First-principles data

According to B3LYP-D4/C-PCM, the intermediate in the aqueous cleavage of the Ge-Ge bond of GeH3-GeH3 (a cluster model of germanium) by NH2O⁻ (3 further explicit waters, etchant at 1 mol/L, direct path with no adduct; at this point: with the bond broken and a new group on the center) has a Ge–Ge(leaving group) distance of 6.142 Å, a germanium–oxygen distance in the new bond of 1.849 Å and an angle between the newly bound group and the leaving group at the reaction center of 22 deg.
At the r2SCAN level, an O atom (neighbours Zn at 1.99 Å (which has 4 O), Zn at 2.02 Å (4 O), In at 2.11 Å (3 O), In at 2.19 Å (6 O); 3.36 Å from the defect) at an O vacancy holding one H (charge 0; as H on metal; the missing O was bonded to 2 In and 2 Zn; nearest metals In at 1.7 Å, In at 2.1 Å, Zn at 2.5 Å, Zn at 2.7 Å and Zn at 2.9 Å) in amorphous In-Ga-Zn oxide (In:Ga:Zn = 5:1:6) (remark: not checked against measurements; a learned potential made the glass; it may ionize in a larger cell; this form is never the stable one in HSE06) shows a one-third of the trace of the ¹⁷O hyperfine tensor of -41.2 MHz, an oxygen-17 principal hyperfine parameter A of smallest magnitude of -30.1 MHz, an oxygen-17 principal hyperfine parameter A of intermediate magnitude of -30.3 MHz and a largest-magnitude principal component of the oxygen-17 hyperfine interaction of -63.2 MHz.
At the HSE06 level, Pt incorporated on the Al sublattice (PtAl) in alpha-Al₂O₃ [R3̄c, #167] (defect charge -3, Pt relaxes away from the ideal site) shows a minimum principal value of the onsite force-constant tensor Φ_ii of the platinum atom of 9.6 eV/Å², an on-site force constant of Pt along the intermediate principal axis of 15.8 eV/Å² and a maximum principal value of the onsite force-constant tensor Φ_ii of the platinum atom of 38.6 eV/Å².
At the r2SCAN level, P bound to the N vacancy in tetragonal titanium nitride (Ti₂N) [P4₂/mnm, #136] (remark: not checked against measurements; the lowest interstitial has a host atom off its site, which may take a high barrier to reach; in the undisturbed crystal it would dissolve less, bind to vacancies more strongly and perhaps move faster) shows a log10 of the vacancy-to-host-atom ratio at which half of the phosphorus is trapped at 100 °C of -25.7, a log10 of the vacancy-to-host-atom ratio at which half of the phosphorus is trapped at 400 °C of -14.1 and a log10 of the vacancy-to-host-atom ratio at which half of the phosphorus is trapped at 800 °C of -8.7.
According to r2SCAN, antipolar o-ZrO₂ (Pbca) with 6.25% In cation substitution compensated by 1.56% vacancies on the O sublattice (film constrained in plane to the (111) net of the polar phase, biaxially strained by -2%, own lowest-energy orientation, alloy modeled by one Zr₃₀In₂O₆₃ SQS) (remark: not checked against measurements) has an energy relative to the polar orthorhombic Pca2_1 film of -11.4 meV per formula unit.
At the r2SCAN+rVV10 level, single Ga atom on freestanding InSe monolayer with one Se vacancy in the top Se layer (remark: not checked against measurements; a lower state that displaces an atom of the sheet isn't counted) shows a permeation barrier across the sheet, referenced to the lowest-energy site of 1.91 eV.
At the r2SCAN ΔSCF on r2SCAN+rVV10 geometries level, a C atom (bonded to 3 H and F) of intact adsorbed CH3F on bare TiN(100) surface (at a coverage of 0.86/nm²) (remark: not checked against measurements; the hole is probably overscreened in this small cell) shows a vacuum-referenced C 1s BE shift (adsorbate-free substrate's work function added) from the gas-phase CH₃F value for C with bonds to 3 H and F of -2.67 eV and a final-state (screening) part of the C 1s shift (relative to C bonded to 3 H and F in gaseous CH3F, after adding the adsorbate-free surface's work function) of -3.32 eV.
At the CCSD(T) with measured sublimation enthalpies and rev-vdW-DF2's formation energy of the solid level, the reaction Ni(dmap)2(g) + 2 SiH3N(CH3)2(g) → NiSi2(s) + Hdmap(g) + CH3N(CH3)CH2C(CH3)O(g) + 2 HN(CH3)2(g) + 2 H2(g) (Hdmap: 1-dimethylamino-2-propanol, dmap: 1-dimethylamino-2-propoxide) shows a reaction enthalpy at 298 K of -0.23 eV.
At the transition-state theory with Eckart tunneling on CCSD(T)//ωB97X-D3(BJ) level, vapor-phase HBr addition to WOCl₄ producing W(OH)BrCl₄ (remark: not checked against measurements; may be far slower at low pressure; its basis overbinds saddles with such heavy atoms, so the barrier is probably too low) shows a common logarithm of the high-pressure limiting rate coefficient in cm³ molecule⁻¹ s⁻¹ at 100 °C of -26.0, a common logarithm of the high-pressure limiting rate coefficient in cm³ molecule⁻¹ s⁻¹ at 200 °C of -23.4, a common logarithm of the high-pressure limiting rate coefficient in cm³ molecule⁻¹ s⁻¹ at 300 °C of -21.6 and a common logarithm of the high-pressure limiting rate coefficient in cm³ molecule⁻¹ s⁻¹ at 400 °C of -20.4.
At the r2SCAN molecular dynamics level, one impact of a neutral 5 eV F atom on clean (111) surface of copper (incidence ⊥ surface, two top-layer Cu atoms 0.71 and 1.90 Å off the incident axis, slab T = 0 K, depth from the top host atom (+ below, − above)) (remark: one trajectory, not a mean) shows a distance between the projectile and the closest atom at time 1.1 fs of 2.85 Å, a distance between the projectile and the closest atom at time 8.3 fs of 2.24 Å, a distance between the projectile and the closest atom at time 15.1 fs of 1.64 Å, a distance between the projectile and the closest atom at time 21 fs of 1.36 Å, a distance between the projectile and the closest atom at time 25.5 fs of 1.57 Å and a distance between the projectile and the closest atom at time 35 fs of 1.77 Å.
According to HISS, 2 H added to a regular As-As bond near the interface of Al₂O₃ on the As-terminated (001) face of In₀.₅Ga₀.₅As (in In₀.₅Ga₀.₅As, 1.2 Å from the lower As-terminated In₀.₅Ga₀.₅As(001)/Al₂O₃ interface (no. 2)) (remark: one site in one model; shallow levels aren't counted) has a charge state stable throughout the band gap of In₀.₅Ga₀.₅As of 0.00 e.
According to r2SCAN with semicore states, an O atom (bonded to 2 Ga and 1 Zn at 1.79 to 1.96 Å) in amorphous indium gallium zinc oxide with an atomic ratio of In:Ga:Zn = 1:4:1 (quenched structure 7, no defects) (remark: such values missed their lab check; a learned potential made the glass) has a C_Q(¹⁷O) of 5.15 MHz.